Computed values

## formation of SiH₃SiHSiH₃* and H* from Si₃H₈* on the Co/Si-terminated CoSi(100) slab with PF₃ preadsorbed at a surface density of 4.3 nm⁻², supercell area of 1.17 nm²
harmonic transition-state theory on RPBE//rev-vdW-DF2 results
remark: further bonds break past the saddle
log10(k1/s⁻¹), forward step, T = 200 °C: -8.0
log10(k1/s⁻¹), forward step, T = 300 °C: -4.6
log10(k1/s⁻¹), forward step, T = 400 °C: -2.1
log10 of the reactive sticking coefficient at 300 °C, neglecting site blocking by the layer: -23.4

## the reaction SiH2CH3* → SiHCH3* + H* on Si-terminated ZrSi2(021) (axes c < a < b)
harmonic transition-state theory on r²SCAN+rVV10//rev-vdW-DF2 results
remark: the same calculation in rev-vdW-DF2 missed its lab check on barriers
log10(k1/s⁻¹), forward step, T = 200 °C: 8.8
log10(k1/s⁻¹), forward step, T = 300 °C: 9.5
log10(k1/s⁻¹), forward step, T = 400 °C: 10.1
log10 kb (s⁻¹ per site, unit coverages) at 300 °C: 5.9

## reaction Cu(P(CH3)3)(acac)* → Cu(CH3C(O)CHC(CH2)O)(P(CH3)3)* + H* on Al-terminated θ-CuAl2(001) precovered with 5.5 C2H5 per nm², 1.83 nm² cell, acac: acetylacetonate
harmonic transition-state theory on r²SCAN+rVV10//rev-vdW-DF2 results
remark: the same calculation in rev-vdW-DF2 missed its lab check on clean surfaces' barriers; the surface itself rearranges; an adsorbed state may be short-lived; it may split as it lands; the layer rearranges into a higher form than its reference, and a lower one may exist; may be too fast, as any rise to the separated fragments isn't counted
log10(k1/s⁻¹), forward step, T = 200 °C: -0.4
log10(k1/s⁻¹), forward step, T = 300 °C: 1.2
log10(k1/s⁻¹), forward step, T = 400 °C: 2.3

## reaction Ru(CO)4* → Ru(CO)3* + CO* on Ru/Si-terminated CsCl-type RuSi(110) precovered with 3.1 N(CH3)2 per nm², supercell area of 0.97 nm²
harmonic transition-state theory on optB88-vdW//rev-vdW-DF2 results
remark: the same calculation in rev-vdW-DF2 missed its lab check on clean surfaces' barriers; the surface itself rearranges; may be too fast, as any rise to the separated fragments isn't counted
log10(k1/s⁻¹), forward step, T = 200 °C: 3.1
log10(k1/s⁻¹), forward step, T = 300 °C: 4.7
log10(k1/s⁻¹), forward step, T = 400 °C: 5.8
log10 of the reactive sticking coefficient at 300 °C, neglecting site blocking by the layer: 0.0

## reaction MoCp2Cl2* + Zn* → MoCp2Cl* + ZnCl* on Mo(110)
harmonic transition-state theory on r²SCAN+rVV10//rev-vdW-DF2 results
remark: the same calculation in rev-vdW-DF2 missed its lab check on barriers; the barrier may be far too high, as the path may not begin at the reactant's lowest pose; DFT didn't follow the whole path
log10 of the forward rate constant in s⁻¹ at 200 °C, per site at unit coverages: -6.6
log10 of the forward rate constant in s⁻¹ at 300 °C, per site at unit coverages: -3.1
log10 of the forward rate constant in s⁻¹ at 400 °C, per site at unit coverages: -0.7

## reaction SiH2Cl2* → SiH2Cl* + Cl* on Si-terminated IrSi(011) (axes b < a < c) precovered with 2.5 CH2CHCH2 per nm², supercell area of 1.57 nm²
harmonic transition-state theory on rev-vdW-DF2 results
remark: this method missed its lab check on clean surfaces' barriers; DFT didn't follow the whole path
log10(k1/s⁻¹), forward step, T = 200 °C: 6.9
log10(k1/s⁻¹), forward step, T = 300 °C: 7.6
log10(k1/s⁻¹), forward step, T = 400 °C: 8.1
log10 kb (s⁻¹ per site, unit coverages) at 300 °C: -4.8
log10 of the reactive sticking coefficient at 300 °C, neglecting site blocking by the layer: -5.2

## Ni(PF₃)₂* → Ni(PF₃)* + PF₃* on Ni-terminated δ-Ni₂Si(100) (lattice parameters b < a < c)
harmonic transition-state theory on optB88-vdW//rev-vdW-DF2 results
remark: the same calculation in rev-vdW-DF2 missed its lab check on barriers; no saddle, as the path falls straight to the products
log10(k1/s⁻¹), forward step, T = 200 °C: 13.0
log10(k1/s⁻¹), forward step, T = 300 °C: 12.9
log10(k1/s⁻¹), forward step, T = 400 °C: 12.8
log10 kb (s⁻¹ per site, unit coverages) at 300 °C: 4.2

## Rh(CH₂CHCH₂)(CO)₂(ad) → Rh(CO)₂(ad) + CH₂CHCH₂(ad) on RhSi(011) (MnP prototype, axis lengths b < a < c, Si-terminated) with Si precoverage 12.6 nm⁻², supercell area of 1.58 nm²
harmonic transition-state theory on RPBE//rev-vdW-DF2 results
remark: an adsorbed state may be short-lived; the search may have missed a lower arrangement of the layer; may be too fast, as any rise to the separated fragments isn't counted
log10(k1/s⁻¹), forward step, T = 200 °C: 13.0
log10(k1/s⁻¹), forward step, T = 300 °C: 13.1
log10(k1/s⁻¹), forward step, T = 400 °C: 13.1

## reaction Ti(N(CH3)2)2Cl2* → Ti(N(CH3)2)Cl2* + N(CH3)2* on Al-terminated Al3Ti(110) precovered with 8.6 Cl per nm², supercell area of 1.4 nm²
harmonic transition-state theory on optB88-vdW//rev-vdW-DF2 results
remark: the same calculation in rev-vdW-DF2 missed its lab check on clean surfaces' barriers; the surface itself rearranges; the program warned about an electronic state; may include a further rebuilding of the surface; the layer is metastable; only an estimate, as no saddle converged; may be too fast, as any rise to the separated fragments isn't counted
log10(k1/s⁻¹), forward step, T = 200 °C: -21.1
log10(k1/s⁻¹), forward step, T = 300 °C: -14.8
log10(k1/s⁻¹), forward step, T = 400 °C: -10.3
log10 of the reactive sticking coefficient at 300 °C, neglecting site blocking by the layer: -25.4

## reaction SiH₃Cl* → SiH₂Cl* + H* on Si-terminated tetragonal WSi₂(112) precovered with 4.0 N(CH₃)₂ per nm², supercell area of 1.24 nm²
harmonic transition-state theory on optB88-vdW//rev-vdW-DF2 results
remark: the same calculation in rev-vdW-DF2 missed its lab check on clean surfaces' barriers
log10(k1/s⁻¹), forward step, T = 200 °C: 3.8
log10(k1/s⁻¹), forward step, T = 300 °C: 5.1
log10(k1/s⁻¹), forward step, T = 400 °C: 6.1
log10 kb (s⁻¹ per site, unit coverages) at 300 °C: 1.1
log10 of the reactive sticking coefficient at 300 °C, neglecting site blocking by the layer: -6.8

## reaction Ni(Me-amd)2* → Ni(CH3NC(CH3)NCH2)(Me-amd)* + H* on Ni/Si-terminated NiSi(111) precovered with 2.6 N(CH3)2 per nm², 1.54 nm² cell, Me-amd: N,N'-dimethylacetamidinate
harmonic transition-state theory on rev-vdW-DF2 results
remark: this method missed its lab check on clean surfaces' barriers; the surface itself rearranges; a bond is so stretched that an adsorbate may be little more than its pieces; the layer rearranges into a higher form than its reference, and a lower one may exist; only an estimate, as no saddle converged; may be too fast, as any rise to the separated fragments isn't counted
log10(k1/s⁻¹), forward step, T = 200 °C: 0.8
log10(k1/s⁻¹), forward step, T = 300 °C: 3.0
log10(k1/s⁻¹), forward step, T = 400 °C: 4.5

## the reaction Al(C2H5)(Cp)* → Al(Cp)* + C2H5* on Al/Co-terminated CoAl(110)
harmonic transition-state theory on optB88-vdW//rev-vdW-DF2 results
remark: the same calculation in rev-vdW-DF2 missed its lab check on barriers; an adsorbate's ring lies on the surface, and has nearly left its metal
log10(k1/s⁻¹), forward step, T = 200 °C: 0.2
log10(k1/s⁻¹), forward step, T = 300 °C: 2.2
log10(k1/s⁻¹), forward step, T = 400 °C: 3.6

## CH₂CHCH_ads → CH₂CCH_ads + H_ads on aluminum-terminated Ni₂Al₃(101̄1)
harmonic transition-state theory on r²SCAN+rVV10//rev-vdW-DF2 results
remark: the same calculation in rev-vdW-DF2 missed its lab check on barriers
log10(k1/s⁻¹), forward step, T = 200 °C: 2.2
log10(k1/s⁻¹), forward step, T = 300 °C: 4.1
log10(k1/s⁻¹), forward step, T = 400 °C: 5.4
log10 kb (s⁻¹ per site, unit coverages) at 300 °C: 1.3

## SiH₃CH₃(ads) → CH₃(ads) + SiH₃(ads) on CoSi₂(111) (Si termination, Co precoverage 5.4 nm⁻²), supercell area of 1.12 nm²
harmonic transition-state theory on RPBE//rev-vdW-DF2 results
remark: an adsorbed state may be short-lived; it may split as it lands; only an estimate, as no saddle converged
log10(k1/s⁻¹), forward step, T = 200 °C: 3.1
log10(k1/s⁻¹), forward step, T = 300 °C: 4.6
log10(k1/s⁻¹), forward step, T = 400 °C: 5.6

## CO₂* → CO* + O* on Ir(111) at a CO precoverage of 7.8 nm⁻², supercell area of 1.03 nm²
harmonic transition-state theory on RPBE//rev-vdW-DF2 results
remark: the layer rearranges into a higher form than its reference, and a lower one may exist; the reactant is unbound in this method, so this means little
log10(k1/s⁻¹), forward step, T = 200 °C: -7.7
log10(k1/s⁻¹), forward step, T = 300 °C: -4.4
log10(k1/s⁻¹), forward step, T = 400 °C: -2.1

## surface reaction of acac ligands with adsorbed N₂H₄ to adsorbed Hacac and NH₂NH on Pt(111), Hacac: acetylacetone (enol), acac: acetylacetonate
harmonic transition-state theory on optB88-vdW//rev-vdW-DF2 results
remark: the same calculation in rev-vdW-DF2 missed its lab check on barriers; a lower minimum lies just before the saddle
log10 of the forward rate constant in s⁻¹ at 200 °C, per site at unit coverages: 11.5
log10 of the forward rate constant in s⁻¹ at 300 °C, per site at unit coverages: 11.5
log10 of the forward rate constant in s⁻¹ at 400 °C, per site at unit coverages: 11.5

## reaction Al(EtCp)(CH3)2* → Al(CH3)2* + (EtCp)* on Al-terminated RuAl(100)
harmonic transition-state theory on RPBE//rev-vdW-DF2 results
remark: an adsorbate's ring lies on the surface, and has nearly left its metal
log10(k1/s⁻¹), forward step, T = 200 °C: 7.5
log10(k1/s⁻¹), forward step, T = 300 °C: 8.3
log10(k1/s⁻¹), forward step, T = 400 °C: 8.9

## reaction Al(CH3)2Cl* → Al(CH3)2* + Cl* on Al-terminated γ-TiAl(110) precovered with 3.7 CH3CH(CH3)O per nm², supercell area of 1.37 nm²
harmonic transition-state theory on RPBE//rev-vdW-DF2 results
remark: an adsorbed state may be short-lived; the layer rearranges into a higher form than its reference, and a lower one may exist; the search may have missed a lower arrangement of the layer; no saddle, as the path falls straight to the products; may be too fast, as any rise to the separated fragments isn't counted; the reactant is unbound in this method, so this means little
log10(k1/s⁻¹), forward step, T = 200 °C: -2.6
log10(k1/s⁻¹), forward step, T = 300 °C: -0.5
log10(k1/s⁻¹), forward step, T = 400 °C: 0.9

## reaction Ru(chd)(CO)3* → Ru(cyclo[CH2CHCHCHCHCH])(CO)3* + H* on Ru(10-15) precovered with 11.8 H per nm², 1.69 nm² cell, chd: 1,3-cyclohexadiene
harmonic transition-state theory on optB88-vdW//rev-vdW-DF2 results
remark: the same calculation in rev-vdW-DF2 missed its lab check on clean surfaces' barriers; an adsorbed state may be short-lived; may be too fast, as any rise to the separated fragments isn't counted
log10(k1/s⁻¹), forward step, T = 200 °C: 8.7
log10(k1/s⁻¹), forward step, T = 300 °C: 9.6
log10(k1/s⁻¹), forward step, T = 400 °C: 10.3

## AlH₂(acac)* → AlH₂* + acac* over the Al-terminated NiAl(100) slab, acac: acetylacetonate
harmonic transition-state theory on RPBE//rev-vdW-DF2 results
remark: a bond is so stretched that an adsorbate may be little more than its pieces
log10(k1/s⁻¹), forward step, T = 200 °C: 5.7
log10(k1/s⁻¹), forward step, T = 300 °C: 7.1
log10(k1/s⁻¹), forward step, T = 400 °C: 8.1

## the reaction RhCl(PF3)* → RhCl* + PF3* on Rh(100)
harmonic transition-state theory on rev-vdW-DF2 results
remark: this method missed its lab check on barriers; an earlier saddle may be higher
log10(k1/s⁻¹), forward step, T = 200 °C: 11.2
log10(k1/s⁻¹), forward step, T = 300 °C: 11.4
log10(k1/s⁻¹), forward step, T = 400 °C: 11.5
log10 kb (s⁻¹ per site, unit coverages) at 300 °C: 10.1

## the reaction NbCl5* → NbCl4* + Cl* on Si-terminated NbSi2(10-12) precovered with 5.2 I per nm², 1.53 nm² cell
harmonic transition-state theory on optB88-vdW//rev-vdW-DF2 results
remark: the same calculation in rev-vdW-DF2 missed its lab check on clean surfaces' barriers; only an estimate, as no saddle converged; may be too fast, as any rise to the separated fragments isn't counted
log10(k1/s⁻¹), forward step, T = 200 °C: 9.0
log10(k1/s⁻¹), forward step, T = 300 °C: 9.4
log10(k1/s⁻¹), forward step, T = 400 °C: 9.7

## splitting of surface-bound SiBr₃CH₃ into surface-bound SiBr₂CH₃ and one bromine adatom on the molybdenum/silicon-terminated (110) face of tetragonal MoSi₂
harmonic transition-state theory on RPBE//rev-vdW-DF2 results
remark: further bonds break past the saddle
log10(k1/s⁻¹), forward step, T = 200 °C: 8.6
log10(k1/s⁻¹), forward step, T = 300 °C: 9.3
log10(k1/s⁻¹), forward step, T = 400 °C: 9.8
log10 kb (s⁻¹ per site, unit coverages) at 300 °C: 4.2
log10 of the reactive sticking probability at 300 °C: -2.0

## TaF₅* → TaF₄* + F* on the Si-terminated TaSi₂(101̄2) surface with 6.5 CH₃/nm² preadsorbed, supercell area of 1.53 nm²
harmonic transition-state theory on RPBE//rev-vdW-DF2 results
remark: the surface itself rearranges; the layer rearranges into a higher form than its reference, and a lower one may exist; getting through the layer probably has a higher barrier; may be too fast, as any rise to the separated fragments isn't counted; the reactant is unbound in this method, so this means little
log10(k1/s⁻¹), forward step, T = 200 °C: -3.6
log10(k1/s⁻¹), forward step, T = 300 °C: -1.0
log10(k1/s⁻¹), forward step, T = 400 °C: 0.8

## the reaction RhCl(CO)2* + H* → Rh(CO)2* + HCl* on Al/Rh-terminated RhAl(110) precovered with 11.9 H per nm², 1.01 nm² cell
harmonic transition-state theory on optB88-vdW//rev-vdW-DF2 results
remark: the same calculation in rev-vdW-DF2 missed its lab check on clean surfaces' barriers; may be too fast, as any rise to the separated fragments isn't counted
log10 of the forward rate constant in s⁻¹ at 200 °C, per site at unit coverages: 0.6
log10 of the forward rate constant in s⁻¹ at 300 °C, per site at unit coverages: 2.9
log10 of the forward rate constant in s⁻¹ at 400 °C, per site at unit coverages: 4.6

## the reaction AlI2* → AlI* + I* on Al-terminated D023-ZrAl3(110)
harmonic transition-state theory on RPBE//rev-vdW-DF2 results
log10(k1/s⁻¹), forward step, T = 200 °C: 10.9
log10(k1/s⁻¹), forward step, T = 300 °C: 11.1
log10(k1/s⁻¹), forward step, T = 400 °C: 11.3
log10 kb (s⁻¹ per site, unit coverages) at 300 °C: 10.9

## reaction Cu(P(CH3)3)(Cp)* + H* → Cu(P(CH3)3)* + CpH* on Cu(111)
harmonic transition-state theory on r²SCAN+rVV10//rev-vdW-DF2 results
remark: the same calculation in rev-vdW-DF2 missed its lab check on barriers; only an estimate, as no saddle converged
log10 of the forward rate constant in s⁻¹ at 200 °C, per site at unit coverages: 4.9
log10 of the forward rate constant in s⁻¹ at 300 °C, per site at unit coverages: 6.4
log10 of the forward rate constant in s⁻¹ at 400 °C, per site at unit coverages: 7.5
log10 kb (s⁻¹ per site, unit coverages) at 300 °C: 10.2

## the reaction Al(acac)(CH3)2* → Al(CH3)2* + acac* on Ni(111), acac: acetylacetonate
harmonic transition-state theory on rev-vdW-DF2 results
remark: this method missed its lab check on barriers; a pose with a barely broken bond is lower; DFT didn't follow the whole path
log10(k1/s⁻¹), forward step, T = 200 °C: 5.6
log10(k1/s⁻¹), forward step, T = 300 °C: 7.0
log10(k1/s⁻¹), forward step, T = 400 °C: 8.0

## reaction Si(CH₃)₃(N(C(CH₃)(NCH₃))(CH₃))* → Si(CH₃)₂(N(C(CH₃)(NCH₃))(CH₃))* + CH₃* on Co(0001)
harmonic transition-state theory on r²SCAN+rVV10//rev-vdW-DF2 results
remark: the same calculation in rev-vdW-DF2 missed its lab check on barriers
log10(k1/s⁻¹), forward step, T = 200 °C: 3.8
log10(k1/s⁻¹), forward step, T = 300 °C: 5.2
log10(k1/s⁻¹), forward step, T = 400 °C: 6.2
log10 kb (s⁻¹ per site, unit coverages) at 300 °C: -2.3
log10 of the reactive sticking probability at 300 °C: -1.6

## the reaction SiF2CH3* → CH3* + SiF2* on Si/Ti-terminated Ti5Si3(0001)
harmonic transition-state theory on optB88-vdW//rev-vdW-DF2 results
remark: the same calculation in rev-vdW-DF2 missed its lab check on barriers; the program warned about an electronic state
log10(k1/s⁻¹), forward step, T = 200 °C: -3.0
log10(k1/s⁻¹), forward step, T = 300 °C: -0.1
log10(k1/s⁻¹), forward step, T = 400 °C: 1.9
log10 kb (s⁻¹ per site, unit coverages) at 300 °C: -2.2

## reaction SiH3CH3* → CH3* + SiH3* on Si-terminated Mo3Si(110) precovered with 7.4 CH3 per nm², supercell area of 1.35 nm²
harmonic transition-state theory on rev-vdW-DF2 results
remark: this method missed its lab check on clean surfaces' barriers; the layer rearranges into a higher form than its reference, and a lower one may exist; the layer has a lower arrangement that the search missed
log10(k1/s⁻¹), forward step, T = 200 °C: 3.4
log10(k1/s⁻¹), forward step, T = 300 °C: 5.0
log10(k1/s⁻¹), forward step, T = 400 °C: 6.2

## *Ta(NH)Br₃ + *H → *Ta(NH)Br₂ + *HBr step over N-terminated ε-phase TaN(101̄1)
harmonic transition-state theory on r²SCAN+rVV10//rev-vdW-DF2 results
remark: the same calculation in rev-vdW-DF2 missed its lab check on barriers; the path's real top is probably higher; only an estimate, as no saddle converged
log10 of the forward rate constant in s⁻¹ at 200 °C, per site at unit coverages: -6.1
log10 of the forward rate constant in s⁻¹ at 300 °C, per site at unit coverages: -2.6
log10 of the forward rate constant in s⁻¹ at 400 °C, per site at unit coverages: -0.1
log10 kb (s⁻¹ per site, unit coverages) at 300 °C: 11.2